Simulation summary

With HSE06, we obtain for the point defect As_Y in cubic Y2O3 (Ia-3) (8a site, CN = 6 (O), d_avg = 2.28 Å) (remark: this charge state isn't settled) a nearest-neighbor As-O distance (charge state -4) of 2.16 Å and an As off-site displacement, q = -4 of 1.27 Å.
Calculations on the point defect As_F in rhombohedral YOF with r2SCAN yield a nearest-neighbor As-O distance (charge state +6) of 1.84 Å, an As off-site displacement, q = +6 of 2.04 Å, an As off-site displacement, q = +4 of 2.19 Å and an As off-site displacement, q = +2 of 2.09 Å.